Calculated properties

compound  space group  method  ⟨ε_2^inter⟩ (800–2500 nm)
C2 Mo1 Sc1  P6₃/mmc  r2SCAN  14
La2PtAl6Si4  R-3m  r2SCAN  18
Cu4Au4Sn  I4/m  r2SCAN  46
Ge1 Sr2 Zn2  C2/m  r2SCAN  22